Simulation summary

tetragonal strontium titanate, Lu dopant on a Ti site (Lu_Ti), 1 of 8 replaced by r2SCAN meta-GGA → substitutional energy 2.69 eV